Computed values

fluorinated wurtzite ZnO(10-10), with 11.9 F per nm², F atom (in F6W; bonded to W, and to Zn of the surface; one of 3 alike) of reacted WF6 (split into F5W (on O and Zn) and F (on Zn)), coverage 0.75 per nm² by r2SCAN+rVV10 (remark: the surface is metastable, as it has a lower form; other products may be lower) => bond length F-W 1.98 Å, bond length F-Zn (to the surface) 2.11 Å, height above the adsorbate-free surface's top heavy atom -0.6 Å